{"compound": "nickel thorium nitride Ni2Th7N5", "space_group": "No. 65", "system": "(010) surface, NSP calculation", "method": "DFT-r2SCAN", "surface energy [J/m2]": 1.05}
{"compound": "ZnAl2O4 spinel", "space_group": "Fd-3m", "system": "(100) surface", "method": "DFT-r2SCAN", "surface energy [J/m2]": 1.71}